First-principles data

monoclinic YLuNb2O8 (Cm, #8)
functional: HSE06
mean distance from the Y site to its 6 nearest neighbours: 2.251 Å

YTaO4 (C2/m)
functional: r2SCAN
mean distance from the Y site to its 6 nearest neighbours: 2.270 Å

monoclinic ScInY2N4 (Cm, #8)
functional: r2SCAN
mean distance from the Y site to its 6 nearest neighbours: 2.394 Å

monoclinic Y2InSbTe6 (Cm, #8)
functional: r2SCAN+D3(BJ)
mean distance from the Y site to its 6 nearest neighbours: 3.075 Å